{"compound": "sinoite (disilicon dinitride oxide)", "system": "C(N) defect, charge 0, spin 1/2, about C1 symmetry, nucleus: Si with 1 O at 1.62 Å and 3 N at 1.72 to 1.73 Å, 4.44 Å from the atom with the most spin", "method": "r2SCAN on HSE06 geometries", "remark": "the isotropic part lacks core polarization", "isotropic part of the ²⁹Si hyperfine tensor [MHz]": -6.60, "A_dip(²⁹Si) (A∥ = A_iso + 2A_dip) [MHz]": -0.86}
{"compound": "the gas-phase ligand exchange MoO2Cl2 + Al(CH3)3 → MoO2(CH3)Cl + Al(CH3)2Cl", "method": "ωB97M-V//ωB97X-D3(BJ)", "κ_Eckart (highest TS, 100 °C)": 1, "κ_Eckart (highest TS, 200 °C)": 1, "κ_Eckart (highest TS, 300 °C)": 1, "κ_Eckart (highest TS, 400 °C)": 1}
{"compound": "C2H2* dissociation to CHC* + H* on the RhAl(110) surface exposing both Al and Rh", "method": "RPBE//rev-vdW-DF2", "forward activation barrier from the adsorbed reactant [eV]": 1.53, "ETS relative to the gas-phase reactant [eV]": -0.17}
{"compound": "Si(111), with one H on each top Si atom, then modified (added HF: 0.9 per nm²)", "system": "recoil ejection of F from the surface, kick along the outward normal to the F atom, which has 1 F-Si bond to the surface and is outermost, 1.15 nm² cell at 0 K", "method": "DFT (r2SCAN)", "interatomic distance in the F–Si bond to the surface before momentum transfer [Å]": 1.63, "atoms-in-molecules (AIM) charge on the kicked F before the impulse [e]": -0.86}
{"compound": "clean tungsten (110) surface", "system": "inhibitor layer of (dimethylamino)trimethylsilane (bound by SiMe3(NMe2) → SiC5H14N* + ½ H2), A = 1.48 nm² per cell", "method": "r2SCAN+rVV10", "remark": "this method missed its lab check on layers' densities and losses", "differential reaction energy per molecule between coverages of 0 and 0.7 nm⁻² [eV]": -1.63, "differential reaction energy per molecule between coverages of 0.7 and 1.3 nm⁻² [eV]": -1.38, "differential reaction energy per molecule between coverages of 1.3 and 2 nm⁻² [eV]": -1.27, "differential reaction energy per molecule between coverages of 2 and 2.7 nm⁻² [eV]": -0.07}
{"compound": "Au(111)/wz-AlN(0001)/Au(111) heterostructure under short-circuit conditions", "system": "film thickness 8 cation planes, face-centered cubic gold strained in-plane to match the film, atomically sharp interfaces, single-domain state", "method": "LDA on r2SCAN+rVV10 geometries", "remark": "the same calculation in HSE06 missed its lab check; the electrode is strained by up to 6.6%", "EC − EF at the interface that the polarisation points away from [eV]": 3.65, "electron barrier height for polarization directed toward the interface [eV]": 2.59, "p-type Schottky barrier with polarisation pointing away from the interface [eV]": 0.64, "hole barrier height for polarization directed toward the interface [eV]": 1.70}
{"compound": "bond-cleaving attack of water, assisted by F⁻, on the Si–N bond of the Si3N4 cluster model SiF3-NHSiH3 in the aqueous phase", "system": "with 3 extra explicit water molecules and 1 M etchant, via an associative route", "method": "LC-ωPBE-D3(BJ)/SMD//B3LYP-D4", "remark": "this method missed its lab check", "ΔG(separated reactants → adduct IM3) at 25 °C [kJ mol⁻¹]": -53.9, "fourth transition-state free energy with respect to infinitely separated reactants (silicon–fluorine bond cleavage, 25 °C) [kJ mol⁻¹]": 17.5, "ΔG(separated reactants → adduct Int4) at 25 °C [kJ mol⁻¹]": -19.7, "Gibbs energy of the fifth transition state relative to the separated reactants (Si-O forms, 25 °C) [kJ/mol]": 2.1, "free-energy difference at 25 °C (fifth intermediate, an adduct, minus separated reactants) [kJ mol⁻¹]": -27.3, "Gibbs energy of the sixth transition state relative to the separated reactants (Si-N breaks and H transfer, 25 °C) [kJ/mol]": -9.6}
{"compound": "N + V system (two neutral atoms in free space)", "system": "head-on approach along the lowest potential curve found, at the stated c.m. energy", "method": "scalar-relativistic PBE0", "remark": "not checked against measurements", "minimum internuclear distance at a collision energy of 1000 eV [Å]": 0.3472, "minimum internuclear distance at a collision energy of 3000 eV [Å]": 0.2141}
{"compound": "IGZO (InGaZnO4)", "space_group": "P2/m, no. 10", "system": "W(Ga) defect, ordered cation arrangement, most stable geometry at each charge q", "method": "hybrid DFT (HSE06)", "remark": "not checked against measurements", "change in defect formation energy at -1.5% volumetric strain under hydrostatic deformation, charge state +3, Fermi level at the VBM [meV]": 269, "change in defect formation energy at +1.5% volumetric strain under hydrostatic deformation, charge state +3, Fermi level at the VBM [meV]": -264, "strain-induced shift in formation energy under -2% in-plane biaxial strain on (001), q = +3, EF = E_VBM [meV]": -188, "strain-induced shift in formation energy under +2% in-plane biaxial strain on (001), q = +3, EF = E_VBM [meV]": 153, "formation energy relative to the unstrained crystal at -1% strain under [100] uniaxial stress, charge +3, Fermi energy at the valence band edge [meV]": 2, "formation energy relative to the unstrained crystal at +1% strain under [100] uniaxial stress, charge +3, Fermi energy at the valence band edge [meV]": -8}
{"compound": "cleavage of the Ge–Si bond by aqueous F⁻ in the Ge(SiH3)F2-SiH3 cluster model of SiGe", "system": "with 3 extra explicit water molecules and 1 M etchant, via an associative route", "method": "ωB97M-V/SMD//B3LYP-D4", "remark": "this method missed its lab check", "electronic energy of the reactant complex relative to the isolated reactants [kJ mol⁻¹]": -43.4, "electronic energy of the first saddle point (Ge–F bond formation) measured from the separated reactants [kJ mol⁻¹]": -38.8, "electronic energy of formation of the first intermediate (adduct) from the isolated reactants [kJ mol⁻¹]": -67.4, "electronic energy of TS2 (Ge–O bond formation) relative to separated reactants [kJ mol⁻¹]": -6.4, "INT2 (adduct) electronic energy relative to infinitely separated reactants [kJ mol⁻¹]": -10.6, "E_elec(TS3, Ge–Si cleavage) − ΣE_elec(isolated reactants) [kJ mol⁻¹]": 65.7}
{"compound": "free-standing ZrO2 slab (parent phase: polar orthorhombic Pca21, orientation: (011), cation layers: 8)", "system": "polar along c, 1×2 lateral cell, O²⁻ excess on the positive face and equal deficit on the negative face, each 1 per 76 Å²", "method": "r2SCAN+rVV10", "remark": "not checked against measurements", "⟨d_bond⟩ in cation layer 1 from the P+ face [Å]": 2.082, "⟨d_bond⟩ in cation layer 2 from the P+ face [Å]": 2.160, "⟨d_bond⟩ in cation layer 3 from the P+ face [Å]": 2.162, "⟨d_bond⟩ in cation layer 4 from the P+ face [Å]": 2.154, "⟨d_bond⟩ in cation layer 5 from the P+ face [Å]": 2.148, "⟨d_bond⟩ in cation layer 6 from the P+ face [Å]": 2.144}
{"compound": "SiMeCl3 adsorbed on bare CoSi2(111), ending in a Si-Co-Si trilayer", "system": "coverage 0.91 per nm², intact", "method": "r2SCAN+rVV10", "remark": "at best metastable, as a reacted form is lower in r2SCAN+rVV10", "sum of the net atomic Bader charges over the adsorbate [e]": -0.04, "Φ(with adsorbate) − Φ(without adsorbate) [eV]": 0.04}